Computed values

Crystal, Space group, System, Functional, Computed energy band gap [eV]
(100)-oriented Pd₂SbSr surface, #62, film 7.8 angstroms in thickness, HSE06 hybrid DFT, 0.0